MnNi7 [#225] by HSEsol => DOS within ~0.2 eV of EF 0.404 states/eV per atom, spin polarisation near the Fermi level -41.85 %, maximum local spin moment 3.848 Bohr magnetons
MgLaPt [C2/m], at 2 GPa by BEEF-vdW => DOS within ~0.2 eV of EF 0.732 states/eV per atom
NbIr2Cu3Al2 [#156] by DFT (LDA) => DOS within ~0.2 eV of EF 0.516 states/eV per atom
InBi [P4/nmm], -2% uniaxial strain along [110] by r2SCAN-L (remark: doubtful: the k-mesh, or the interpolation on it, may be too coarse) => DOS within ~0.2 eV of EF 0.277 states/eV per atom, mean Fermi velocity ⟨vF⟩ 5.976 10⁵ m/s
Fe2NiZnN [#123] by PBEsol+SOC => DOS within ~0.2 eV of EF 0.755 states/eV per atom, maximum local spin moment 1.820 Bohr magnetons, largest magnitude of the atomic orbital moment μL 0.012 Bohr magnetons
Al3NiRh [P3m1] by GW (G₀W₀@PBE) => DOS within ~0.2 eV of EF 0.432 states/eV per atom
SnSTe [#10] by LDA (VWN) => DOS within ~0.2 eV of EF 0.222 states/eV per atom
Ta2V4FeIr [#6], -0.5% [010] uniaxial strain by DFT-r2SCAN => DOS within ~0.2 eV of EF 0.628 states/eV per atom, total energy per atom referenced to zero strain 0.402 meV atom⁻¹, uniaxial tensile stress (negative in compression) -2.064 GPa
Ta5Al [#12], external pressure of 6 GPa by DFT-HSE06 => DOS within ~0.2 eV of EF 0.546 states/eV per atom
SnGe7C2 [#119], uniaxially strained by +1.5% along [100], zero transverse strain by DFT-PBEsol (remark: doubtful) => DOS within ~0.2 eV of EF 0.174 states/eV per atom
InCu2Sb [#11] by DFT-r2SCAN => DOS within ~0.2 eV of EF 0.296 states/eV per atom
IrGe [#62], external pressure of 3 GPa by DFT-PBEsol => DOS within ~0.2 eV of EF 0.551 states/eV per atom
NaAc2FeSe6 [Fm-3m] by DFT-PBEsol => DOS within ~0.2 eV of EF 0.772 states/eV per atom, second-order elastic constant C11 99.64 GPa, second-order elastic constant C12 43.26 GPa, second-order elastic constant C44 -7.40 GPa, maximum local spin moment 1.784 Bohr magnetons
Ca2Fe2Sn2C [C2/m], on the lattice of Ca2Fe2Ge2C by DFT-r2SCAN => DOS within ~0.2 eV of EF 0.424 states/eV per atom
Zr4NiCu [I422] by DFT-HSE06 => DOS within ~0.2 eV of EF 0.649 states/eV per atom
Sr4In3Al [Pmm2], +1.2% shear strain between [100] and [001] by DFT (LDA) => DOS within ~0.2 eV of EF 0.539 states/eV per atom, total energy per atom referenced to zero strain 0.134 meV atom⁻¹, shear stress 0.101 GPa